When a calcium-for-silicon substitution (CaSi) in 4H-SiC in No. 186 (4H polytype, quasi-cubic (k) Si site, charge -2, no free-carrier scattering, 1e20 defects/cm³, averaged over directions) is calculated with PBEsol (partly with r2SCAN force constants) + T-matrix and Boltzmann transport (remark: the same calculation in r2SCAN missed its lab check on dopants that give free carriers; from a small supercell, whose images affect the defect strongly), the κL (300 K, defect mass perturbation only) is 369 W m-1 K-1.